HSE06 on r2SCAN geometries predicts that a Ga atom (bonded to 4 O; 3.93 Å from the defect) at interstitial H (charge -1; as H on metal; nearest metals Ga at 1.7 Å, Zn at 1.7 Å, Ga at 3.0 Å, In at 3.3 Å and Ga at 3.4 Å) in amorphous InGaZnO₄ (remark: such values missed their lab check; a learned potential made the glass; the structure isn't a minimum in HSE06; usually not the lowest form at this charge) has a quadrupole coupling C_Q of ⁷¹Ga of 15.0 MHz.
PBEsol ΔSCF on r2SCAN+rVV10 geometries predicts that an O atom (bonded to C and Hf; one of 2 alike) of intact adsorbed Hf(OMe)4 on p(2×1)-O/Mo(110) (0.5 ML, threefold hollow) (coverage 0.89 per nm²) (remark: not checked against measurements; the hole is probably overscreened in this small cell) has a core-level O 1s binding-energy shift (relative to O bonded to C and Hf in gaseous Hf(OMe)4, after adding the adsorbate-free surface's work function) of -0.38 eV.
rev-vdW-DF2 predicts that the reaction C2* → 2 C* on Si-terminated PtSi(011) (axes b < a < c) (remark: this method missed its lab check; the surface itself rearranges) has an activation barrier from the adsorbed reactant of 2.69 eV.
rev-vdW-DF2//r2SCAN+rVV10 gives the reaction [C6H5N]H* + SiH(NMe2)3 → [C6H5N]SiH(NMe2)2* + HNMe2 (SiH(NMe2)3 = tris(dimethylamino)silane) at a full inhibitor layer of aniline (bound by aniline → C6H6N* + ½ H2; 1.9 per nm²) on clean ruthenium (0001) surface (1.57 nm² cell) (remark: not checked against measurements; other bonds change too) a reaction energy (from the separated reactants to the adsorbed products) of -1.89 eV and a reaction energy (from the separated reactants to the separated products) of -1.49 eV.
DFT-r2SCAN gives wurtzite AlN with Zn on 16.7% of the cation sites and Ti on 16.7% of the cation sites ((0001) film at 0% biaxial strain, one quasi-random Al32Zn8Ti8N48 cell) (remark: the same calculation in r2SCAN+rVV10 missed its lab check) an electromechanical coupling kt² of 6.7 %.
ωB97M-V/SMD//B3LYP-D4 predicts that Hf–O bond cleavage in Hf(OH)₃-OHf(OH)₃ (a cluster model of HfO₂) by F⁻ in aqueous solution (1 further explicit water, etchant at 1 mol/L, a path on which the metal first binds the new group) (remark: this method missed its lab check; includes the metal's uptake of water; the metal may hold too few waters; with so few waters the separated reactants lie too high, so the etchant seems too reactive; forms with a further bridge, which can be much lower, were left out) has a Gibbs energy of the product complex relative to the separated reactants (25 °C) of -49.7 kJ/mol.
HSE06 ΔSCF on r2SCAN+rVV10 geometries predicts that a surface Zr atom (bonded to 6 O, and to Cl of the adsorbate; 1.6 Å below the adsorbate-free surface's top heavy atom) beside intact adsorbed SiMe3Cl on hydroxylated monoclinic ZrO₂(-111) surface (4.5 bridging OH/nm²) (coverage 0.75 per nm²) (remark: its lab check passed, but had no case like this; at best metastable, as a reacted form is lower; less sure for a transition metal in a compound) has a core-level Zr 3d5/2 binding-energy shift (relative to the substrate's own line) of -0.20 eV.
r2SCAN+rVV10 gives the band of the bend of OH bonded to Hf (the higher in wavenumber of 2 such; one mode per cell) at the reacting site after the step O-H* + HfI4 → O-HfI3* + HI on hydroxylated m-HfO₂(-111) with 2.3 terminal and 2.3 bridging OH groups per nm² (1.3 nm² cell) (remark: such values missed their lab check in r2SCAN+rVV10; the product may have lower forms) a harmonic wavenumber of 709 cm-1 and a harmonic wavenumber with D in place of H of 548 cm-1.
ωB97M-V//ωB97X-D3(BJ) gives gaseous Mo(tBu)Cl5 (name: (tert-butyl)pentachloromolybdenum) (remark: the neutral has a lower form) a change in the cation's energy on relaxing from the neutral's geometry (the cation is rearranged) of -3.25 eV.
transition-state theory on r2SCAN+rVV10 predicts that the reaction N-H* + HfCpCl3 → N-Hf(C5H5)Cl2* + HCl (HfCpCl3 = trichloro(cyclopentadienyl)hafnium) at a full inhibitor layer of acetylacetone (enol) (bound by Hacac + NH2* → C5H7O2* + NH3; 3.4 per nm²) on a-Si₃N₄ with an areal density of 4.3 per nm² for NH₂ and 4.3 per nm² for NH (1.16 nm² cell, gas at 10 Pa) (remark: not checked against measurements; from a constrained structure, not a true saddle; its edge-sharing tetrahedra may be unusually reactive; one patch of a glass that a learned potential made; the final products' energy is unknown; the slab has a lower form; with estimated vibrations) has a log10 of the net rate per site in s⁻¹, ignoring competing reactions (150 °C) of -62.8, a log10 of the net rate per site in s⁻¹, ignoring competing reactions (250 °C) of -51.5 and a log10 of the net rate per site in s⁻¹, ignoring competing reactions (350 °C) of -43.8.
rev-vdW-DF2//r2SCAN+rVV10 predicts that the etch step (*Si)(*SiH)2SiH + HBr(g) → (*Si)(*SiH)2SiBr + H2(g) (HBr replacing H) on Si(110) surface with each topmost Si atom bonded to one H atom (1.25 nm² cell) (remark: r2SCAN+rVV10 missed its lab check on barriers; includes a rearrangement after desorption) has an overall barrier (largest rise from any state to a later one, desorption included) of 1.11 eV.
HSE06 on r2SCAN geometries gives an In atom (neighbours O at 2.05, 2.06, 2.13, 2.14 and 2.20 Å; nearest metal In at 3.20 Å; 2.44 Å from the defect) at interstitial H (charge +1; as a hydroxyl; nearest metals Ga at 2.3 Å, In at 2.4 Å, Ga at 2.5 Å, Ga at 2.8 Å and In at 3.0 Å) in a-In–Ga–Zn–O with cation ratio In:Ga:Zn = 2:1:1 (remark: such values missed their lab check, which had only other elements; a learned potential made the glass; the sign means little, as η is near 1) a quadrupole coupling C_Q of ¹¹⁵In of 122 MHz and a field-gradient asymmetry η of 0.89.
DFT-HSE06 predicts that interstitial O in amorphous In-Ga-Zn oxide (In:Ga:Zn = 3:2:1) (mean over 3 sites with 1 In + 1 Ga + 1 Zn around the defect's anion, Fermi level at the conduction band minimum, against ½O2) (remark: a learned potential made the glass; not checked against measurements, and a related check on crystals missed) has a formation energy (charge -2) of -0.68 eV.
DFT-HSE06 gives interstitial fluorine in amorphous indium zinc oxide (In:Zn = 1:5) (at a site where it rests at charge -1 as a fluoride ion, with F bonded to Zn at 2.07 Å, Zn at 2.10 Å, Zn at 2.31 Å, Fermi level at the conduction band minimum, against ½F2) (remark: a learned potential made the glass; not checked against measurements; one site in one model) a formation energy (charge -1) of -2.50 eV.
r2SCAN on HSE06 geometries predicts that a carbon-for-nitrogen substitution in hexagonal BN (at the measured lattice, charge 0, spin 1/2, about D3h symmetry, nucleus: N with 3 B at 1.44 to 1.45 Å, 2.54 Å from the atom with the most spin, mean of 6 alike) (remark: in a test radical the isotropic part was over 25% off the all-electron value) has an isotropic ¹⁴N hyperfine coupling a of 1.36 MHz and an axial ¹⁴N hyperfine coupling b (A∥ = a + 2b) of 1.35 MHz.
RPBE-D3//r2SCAN+rVV10 gives ZnMe2 adsorbed on bare wurtzite ZnO(10-10) (coverage 0.75 per nm², reacted: split into ZnCH3 (on O) and CH3 (on Zn), 1 Zn-C bond opened) (remark: not checked against measurements; other products may be lower) a reactive adsorption energy from the gas (negative if exothermic) of -1.34 eV.